Q: What does HISS+SOC give for SrPbSO6 [P312] (on the lattice of CaPbSO6)?
A: The lowest Γ-point phonon frequency excluding acoustic modes (imaginary reported as negative) is 27.64 cm⁻¹.